First-principles data

r2SCAN+SOC gives the (10-10) surface of Sc3Ru3BP2 [P-62m] (thickness t = 22.6 Å) (remark: doubtful: it includes the strain energy of another functional's geometry) a surface formation energy of 2.2 J/m^2. rev-vdW-DF2 predicts that a neutral interstitial B atom (B_i) in Ti3Ir [Fm-3m] (32-atom cell, Ir-rich growth conditions) (remark: doubtful: it includes the strain energy of another functional's geometry) has a formation energy of 0.5 eV.